Computed values

We ran HSE06 with spin–orbit coupling on half-Heusler AlLiSi and found that its intrinsic electron or hole concentration at 300 K is 1.6e+15 cm^-3, its intrinsic electron or hole concentration at 600 K is 5e+17 cm^-3 and its intrinsic electron or hole concentration at 900 K is 4.4e+18 cm^-3. When AuCoS₂ (R3̄m, #166) is calculated with HSE06 with spin–orbit coupling, the intrinsic electron or hole concentration at 600 K is 8.8e+14 cm^-3 and the intrinsic electron or hole concentration at 900 K is 8.7e+16 cm^-3. When In₃AsTe₃ (Cm, #8) is calculated with HSE06 with spin–orbit coupling, the intrinsic electron or hole concentration at 300 K is 1.8e+15 cm^-3, the intrinsic electron or hole concentration at 600 K is 2.6e+17 cm^-3 and the intrinsic electron or hole concentration at 900 K is 1.8e+18 cm^-3. We ran r2SCAN with spin–orbit coupling on SnInSe₃ (P1̄, #2) (remark: The undoped crystal's own electrons and holes change the coefficient by 10 μV/K or more up to 10²¹ per cm³ at 300 K, up to 10²¹ at 600 K and up to 10²¹ at 900 K, and the second set's often at heavier doping and lower temperature too. Those values, of which some even have their sign reversed, hang on the overlap, and on giving electrons and holes the same relaxation time. r2SCAN can close a real gap. HSE06 gives these bands no gap) and found that its intrinsic electron or hole concentration at 300 K is 8.8e+20 cm^-3, its intrinsic electron or hole concentration at 600 K is 9e+20 cm^-3 and its intrinsic electron or hole concentration at 900 K is 9.3e+20 cm^-3. When YBiO4 (I41/a) is calculated with r2SCAN with spin–orbit coupling (remark: The undoped crystal's own electrons and holes change the coefficient by 10 μV/K or more up to 10¹⁸ per cm³ at 900 K, and the second set's often at heavier doping and lower temperature too. Those values hang on the gap, and on giving electrons and holes the same relaxation time. r2SCAN usually makes a gap too narrow. HSE06 gives these bands a gap of 2.52 eV), the intrinsic electron or hole concentration at 900 K is 3.7e+16 cm^-3. When AuSrBaP (F4̄3m, #216) is calculated with HSE06 with spin–orbit coupling, the intrinsic electron or hole concentration at 600 K is 1.5e+16 cm^-3 and the intrinsic electron or hole concentration at 900 K is 5.5e+17 cm^-3. When CaAs₃ (P1̄, #2) is calculated with r2SCAN with spin–orbit coupling (remark: The undoped crystal's own electrons and holes change the coefficient by 10 μV/K or more up to 10¹⁹ per cm³ at 300 K, up to 10²⁰ at 600 K and up to 10²⁰ at 900 K, and the second set's often at heavier doping and lower temperature too. Those values, of which some even have their sign reversed, hang on the overlap, and on giving electrons and holes the same relaxation time. r2SCAN can close a real gap), the intrinsic electron or hole concentration at 300 K is 1.1e+19 cm^-3, the intrinsic electron or hole concentration at 600 K is 3.1e+19 cm^-3 and the intrinsic electron or hole concentration at 900 K is 6e+19 cm^-3. We ran HSE06 with spin–orbit coupling on indium monoxide (I4/mmm, #139) and found that its intrinsic electron or hole concentration at 900 K is 1.4e+15 cm^-3. When ZrCu₂SeS₂ (C2/m, #12) is calculated with HSE06 with spin–orbit coupling, the intrinsic electron or hole concentration at 600 K is 4e+14 cm^-3 and the intrinsic electron or hole concentration at 900 K is 4.7e+16 cm^-3. When PdK₂S₂ (Immm, #71) is calculated with r2SCAN with spin–orbit coupling (remark: The undoped crystal's own electrons and holes change the coefficient by 10 μV/K or more up to 10¹⁸ per cm³ at 900 K, and the second set's often at heavier doping and lower temperature too. Those values hang on the gap, and on giving electrons and holes the same relaxation time. r2SCAN usually makes a gap too narrow. HSE06 gives these bands a gap of 2.24 eV), the intrinsic electron or hole concentration at 900 K is 2.8e+17 cm^-3. We ran r2SCAN with spin–orbit coupling on CdI2-type zirconium ditelluride (remark: The undoped crystal's own electrons and holes change the coefficient by 10 μV/K or more up to 10²⁰ per cm³ at 300 K, up to 10²¹ at 600 K and up to 10²¹ at 900 K, and the second set's often at heavier doping and lower temperature too. Those values, of which some even have their sign reversed, hang on the overlap, and on giving electrons and holes the same relaxation time. r2SCAN can close a real gap. HSE06 gives these bands no gap) and found that its intrinsic electron or hole concentration at 300 K is 4.9e+20 cm^-3, its intrinsic electron or hole concentration at 600 K is 5.4e+20 cm^-3 and its intrinsic electron or hole concentration at 900 K is 6.1e+20 cm^-3. We ran HSE06 with spin–orbit coupling on dzharkenite (iron diselenide) and found that its intrinsic electron or hole concentration at 900 K is 1.4e+16 cm^-3. When Sn₂Pt₂NbY (Pmn2₁, #31) is calculated with r2SCAN with spin–orbit coupling (remark: The undoped crystal's own electrons and holes change the coefficient by 10 μV/K or more up to 10¹⁸ per cm³ at 600 K and up to 10¹⁹ at 900 K, and the second set's often at heavier doping and lower temperature too. Those values, of which some even have their sign reversed, hang on the gap, and on giving electrons and holes the same relaxation time. HSE06 gives these bands a gap of 0.93 eV), the intrinsic electron or hole concentration at 300 K is 2.1e+14 cm^-3, the intrinsic electron or hole concentration at 600 K is 3.2e+17 cm^-3 and the intrinsic electron or hole concentration at 900 K is 5e+18 cm^-3. We ran r2SCAN with spin–orbit coupling on SnZnYb (P6₃mc, #186) (remark: The undoped crystal's own electrons and holes change the coefficient by 10 μV/K or more up to 10²¹ per cm³ at 300 K, up to 10²¹ at 600 K and up to 10²¹ at 900 K, and the second set's often at heavier doping and lower temperature too. Those values, of which some even have their sign reversed, hang on the overlap, and on giving electrons and holes the same relaxation time. r2SCAN can close a real gap) and found that its intrinsic electron or hole concentration at 300 K is 1.3e+21 cm^-3, its intrinsic electron or hole concentration at 600 K is 2e+21 cm^-3 and its intrinsic electron or hole concentration at 900 K is 2.7e+21 cm^-3. We ran HSE06 with spin–orbit coupling on SrPo (Fm-3m) and found that its intrinsic electron or hole concentration at 900 K is 1.1e+16 cm^-3. When Zn₂Cu₂Mg₃P₄ (P3̄m1, #164) is calculated with r2SCAN with spin–orbit coupling (remark: The undoped crystal's own electrons and holes change the coefficient by 10 μV/K or more up to 10²⁰ per cm³ at 300 K, up to 10²⁰ at 600 K and up to 10²⁰ at 900 K, and the second set's often at heavier doping and lower temperature too. Those values, of which some even have their sign reversed, hang on the overlap, and on giving electrons and holes the same relaxation time. r2SCAN can close a real gap. HSE06 gives these bands a gap of 0.13 eV), the intrinsic electron or hole concentration at 300 K is 9.4e+19 cm^-3, the intrinsic electron or hole concentration at 600 K is 1.2e+20 cm^-3 and the intrinsic electron or hole concentration at 900 K is 1.6e+20 cm^-3.